Compound & System & Method & Remark & Result \\
\hline
InGaZnO₄ in the amorphous state & Ga atom (bonded to 4 O; 3.92 Å from the defect) at an O vacancy (charge +2; the missing O was bonded to 2 In and 1 Zn; nearest metals In at 2.2 Å, Ga at 2.4 Å, Zn at 2.7 Å, Ga at 3.0 Å and In at 3.0 Å) & HSE06 on r2SCAN geometries & such values missed their lab check; a learned potential made the glass; the sign means little, as η is near 1 & quadrupole interaction constant C_Q of the ⁷¹Ga nucleus -9.2 MHz \\
α-cristobalite SiO2(101) with 4.9 single silanols per nm² & N atom (in C8H19HfN2; bonded to 2 C and Hf) of the adsorbed product of the step O-Hf(NEt2)3* → O-Hf(NEt2)(NEtCHMe)* + HNEt2 (earlier: Hf(NEt2)4 binds at O-H and loses NEt2 as HNEt2), coverage 0.61 per nm² & PBEsol ΔSCF on r2SCAN+rVV10 geometries & not checked against measurements; the product may have lower forms & core-level N 1s binding-energy shift (relative to N bonded to 2 C and Hf in gaseous Hf(NEt2)4) -0.08 eV \\